crystal; symmetry; system; theory; result
Ca5Ga(101) surface; No. 123; 10.9 Å slab; r2SCAN; density of states N(E) averaged over approximately EF ± 0.2 eV 0.988 states/eV per atom
Al4Cu(11-20) surface; No. 166; 11.2 Å slab; LDA; density of states N(E) averaged over approximately EF ± 0.2 eV 0.397 states/eV per atom
AgTi2; No. 139; -; HISS; "density of states N(E) averaged over approximately EF ± 0.2 eV 0.349 states/eV per atom; average Fermi velocity 5.676 10⁵ m/s"
MoNb3W4(110) surface; No. 99; 6.7 Å slab; r²SCAN+D3(BJ)-ATM+SOC; density of states N(E) averaged over approximately EF ± 0.2 eV 0.996 states/eV per atom
Mg4SbSn; No. 123; -; LDA; density of states N(E) averaged over approximately EF ± 0.2 eV 0.437 states/eV per atom
Ga2NSc6(111) surface; No. 225; 20.1 Å slab; HSEsol; density of states N(E) averaged over approximately EF ± 0.2 eV 0.685 states/eV per atom
InRh2Ta2(001) surface; No. 139; 8.4 Å slab; r2SCAN; density of states N(E) averaged over approximately EF ± 0.2 eV 1.041 states/eV per atom
Ga3Rh4Sc; No. 166; -; r²SCAN+SOC; density of states N(E) averaged over approximately EF ± 0.2 eV 0.282 states/eV per atom